Computed values

Q: What does HSE06 give for monoclinic BaTcBr6 [C2/m, no. 12]?
A: The theoretical Eg^dir is 2.38 eV.

Task: estimate the HSE06 result for trigonal K4Hf5O12 [P-3m1, no. 164].
Answer: theoretical Eg^dir 4.73 eV, theoretical band gap with SOC 4.73 eV and theoretical spin-orbit-corrected direct band-gap energy 4.73 eV